Task: estimate the r²SCAN result for Ta₄ZnB in P4/mcc.
Answer: magnetic moment per atom 0.00 μB per atom

Q: What does r²SCAN give for CaIrZn₃ in Cmcm?
A: The magnetic moment per atom is 0.00 μB per atom.

Task: estimate the r2SCAN+rVV10 result for Cs₂KBi₂Br₉ in P3̄m1.
Answer: magnetic moment per atom 0.00 μB per atom

Q: What does r²SCAN give for Zr₂Ti₃Si₄ in P2₁/c?
A: The magnetic moment per atom is 0.00 μB per atom.

Q: What does r²SCAN give for Ti₃MoAl₂ in P3̄m1?
A: The magnetic moment per atom is 0.00 μB per atom.

Task: estimate the r²SCAN result for Pd₈ZnSb₂ in R3̄c.
Answer: magnetic moment per atom 0.00 μB per atom

Task: estimate the r²SCAN result for SmPt₂Zn₃ in P6/mmm (remark: 4f moments left out).
Answer: magnetic moment per atom 0.00 μB per atom

Q: What does r2SCAN+rVV10 give for half-Heusler TiPtGe in F-43m?
A: The magnetic moment per atom is 0.00 μB per atom.

Task: estimate the HSE06 result for SrIn₂P₂ in P6₃/mmc.
Answer: magnetic moment per atom 0.00 μB per atom

Q: What does r2SCAN+D4 give for Ga₂(SO₄)(TeO₃)(OH)₂ in P2₁/m?
A: The magnetic moment per atom is 0.00 μB per atom.

Q: What does r2SCAN+rVV10 give for CaGeF₆ in Fm3̄m?
A: The magnetic moment per atom is 0.00 μB per atom.

Task: estimate the r2SCAN+rVV10 result for Ca₂CuO₂Cl₂ in I4/mmm.
Answer: magnetic moment per atom 0.00 μB per atom

Task: estimate the r2SCAN+rVV10 result for CaCu2O3 in Pmmn.
Answer: magnetic moment per atom 0.00 μB per atom

Q: What does r²SCAN give for Sc₅Se₄S in R3̄m?
A: The magnetic moment per atom is 0.00 μB per atom.

Q: What does r²SCAN give for CuNb10N12 in P-31m (remark: the magnetic order is undecided)?
A: The magnetic moment per atom is 0.06 μB per atom.

Task: estimate the r²SCAN result for tetragonal BaTiO₃ in P4mm.
Answer: magnetic moment per atom 0.00 μB per atom

Task: estimate the r²SCAN result for BaAu₂In₂ in Pnma.
Answer: magnetic moment per atom 0.00 μB per atom

Task: estimate the r2SCANh result for BaCu2Te2 in Pnma.
Answer: magnetic moment per atom 0.00 μB per atom

Q: What does r2SCANh give for In₃AsS₂ in Immm?
A: The magnetic moment per atom is 0.00 μB per atom.

Q: What does r2SCANh give for FeRe₂O₈ in C2/m?
A: The magnetic moment per atom is 0.36 μB per atom.

Q: What does r²SCAN give for Fe₆PbGe in P4/mmm?
A: The magnetic moment per atom is 2.01 μB per atom.

Q: What does r²SCAN give for K₂AuSb in Cmcm?
A: The magnetic moment per atom is 0.00 μB per atom.

Task: estimate the r2SCAN+rVV10 result for HfRh₃B in Pm3̄m.
Answer: magnetic moment per atom 0.00 μB per atom

Task: estimate the r²SCAN result for Hf₂Mn₃Si in P6₃/mmc (remark: the magnetic order is undecided).
Answer: magnetic moment per atom 0.24 μB per atom